HISS predicts that a (110) slab of Ca3Se4Sn (around 12 Å thick, {100} surface in the parent cubic setting, substitutional Mg on the outermost Ca sites) has a VBM depth below vacuum of 5.07 eV.
PBEsol predicts that the Au2BrCs3 (110) surface in No. 123 (film 8.9 angstroms in thickness) has a VBM depth below vacuum of 4.07 eV.
PBEsol predicts that the lutetium sesquitelluride (11-20) surface in No. 148 (film 3.7 angstroms in thickness) has a VBM depth below vacuum of 4.91 eV.
r2SCAN gives the (100) surface of BaBF5 in Pmn21 (9.9 Å film) a VBM depth below vacuum of 8.33 eV.
HISS predicts that a (100) slab of GaInN3Y (ca. 11 Å thick, in the ordered crystal's own setting, outermost N sites occupied by Sb) has a VBM depth below vacuum of 4.67 eV.
HISS gives the (100) surface of In5P2As3 in C2 (4.7 Å film) a VBM depth below vacuum of 5.11 eV.
HISS predicts that the (110) surface of CsPSSe2 in Immm (5.7 Å film) has a VBM depth below vacuum of 5.95 eV.
WC gives the cadmium hexafluorozirconate (001) surface in No. 225 (film 8.4 angstroms in thickness) a VBM depth below vacuum of 9.74 eV.